r2SCAN meta-GGA predicts that a neutral vacancy on the Zn sublattice in chalcopyrite zinc silicon diarsenide in No. 122 (Zn-rich) has a defect formation energy of 2.53 eV. r2SCAN meta-GGA predicts that spinel Cu2GeO4 in No. 141 has a nearest neighbours (Ge–O) of 1.77 Å and a nearest neighbours (Cu–O) of 1.94 Å. r2SCAN with HSE06 band edges gives the O self-interstitial in calcium metagermanate wollastonite in No. 2 a zero phonon line (electron capture at charge -1) of 2.96 eV, a relaxation energy (electron capture at charge -1) of 1.49 eV, a mean phonon energy (electron capture at charge -1) of 59 meV, a lower bound on the Huang Rhys factor (electron capture at charge -1) of 25.2, a classical barrier to nonradiative capture (electron capture at charge -1) of 0.36 eV and an emission peak if radiative (electron capture at charge -1) of 1.47 eV. r2SCAN+rVV10 with HSE06 band edges gives F at the Se position in Mg2TeSe in No. 8 (site 2a at 0.93 0 0.29) a unpaired electrons (charge +1) of 0.00, a unpaired electrons (charge 0) of 1 and a unpaired electrons (charge -1) of 0.00. r2SCAN+rVV10 gives a neutral vacancy on the I sublattice in U2Cs5S4ICl8 in No. 71 (I-rich) a unrelaxed formation energy of 2.45 eV. HSE06 hybrid DFT gives a Hf–vacancy defect pair (Hf_Y–V_O) in C-type yttrium sesquioxide a net spin moment (charge +3) of 0 μB, a net spin moment (charge +2) of 1 μB, a net spin moment (charge +1) of 0 μB, a net spin moment (charge 0) of 1 μB, a net spin moment (charge -1) of 0 μB and a net spin moment (charge -2) of 1 μB. r2SCAN meta-GGA gives the (101) surface of Ag2InBS4 in I-4 (ending in Ag over S, from the bulk band edges) an ionization energy of 5.65 eV. r2SCAN meta-GGA gives the (110) surface of Sr7In3O2 in Cmmm (ending in half a plane of Sr over SrO, Sr and In) an outer atoms move out from slab middle (Sr) of -0.10 Å. r2SCAN with HSE06 band edges predicts that Nb at the Mo position in In2MoO6 (indium molybdenum oxide) in No. 136 has an emission width at 300 K (electron capture at charge 0) of 0.58 eV. r2SCAN meta-GGA gives a Cl–vacancy defect pair (Cl_C–V_C) in 4H-carborundum a transition level above valence band (+3/+2) of 0.58 eV. HSE06 hybrid DFT predicts that a Sr–Y defect pair (Sr_Hf–Y_Hf) in m-hafnium(IV) oxide (remark: shallow levels aren't counted) has a lowest stable charge of -3 e. CCSD(T) embedded in RPA+ gives H diffusing interstitially in rhombohedral lithium metatantalate (1+ charge state) (remark: this method missed its lab check) a migration barrier (along [1 -1 -1]) of 0.55 eV. r2SCAN with HSE06 band edges gives a vacancy on the F sublattice in BaGaBO3F2 in No. 176 a transition level above valence band (+1/-1) of 5.00 eV and a transition level below conduction band (+1/-1) of 2.21 eV. r2SCAN meta-GGA gives a Si–Si defect pair (Si_B–Si_B) in zincblende boron nitride a lowest energy found relative to the nearest pair (charge +2, 3.61 Å apart) of -0.30 eV. HSE06 hybrid DFT predicts that the (001) facet of Ca2SnSe3 (calcium tin selenide) in No. 71 (terminated by half a plane of SnSe, with CaSe beneath, from the bulk band edges) has an electron affinity of 3.40 eV. r2SCAN+rVV10 with HSE06 band edges predicts that Br on Se's site in Ba5Se4S in Immm (site 4j at 0.5 0 0.3, in the growth that favours it most) has a formation energy with Fermi level in mid gap of -1.23 eV.